Simulation summary

| Formula | Symmetry | Case | Functional | Result |
|---|---|---|---|---|
| Cs2ZrBr5I | I4mm | substitutional K on the Cs site, 1 in 8 | DFT-r2SCAN | lattice constant a 7.856 Å; lattice constant c 11.17 Å; mean distance from the doped site to its 12 nearest neighbours 3.894 Å; change in volume per atom -1.079 % |
| β-hafnium molybdate | - | substitutional W on the Mo site, 1 in 8 | DFT-HSE06 | lattice constant a 11.36 Å; lattice constant b 7.996 Å; lattice constant c 7.452 Å; mean distance from the doped site to its 5 nearest neighbours 1.867 Å; change in volume per atom -0.022 % |
| wurtzite-stannite CZGS | - | substitutional Ir on the Ge site, 1 in 4 | DFT-r2SCAN | lattice constant a 7.499 Å; lattice constant b 6.428 Å; lattice constant c 6.141 Å; mean distance from the doped site to its 4 nearest neighbours 2.266 Å; change in volume per atom -0.158 % |
| HfPd6Ag | P4/mmm | Au substituting for Pd (next to 4 Ag and 8 Pd), 1 in 24 | DFT-r2SCAN | lattice constant a 3.977 Å; lattice constant c 7.970 Å; mean distance from the doped site to its 12 nearest neighbours 2.848 Å; change in volume per atom 0.499 % |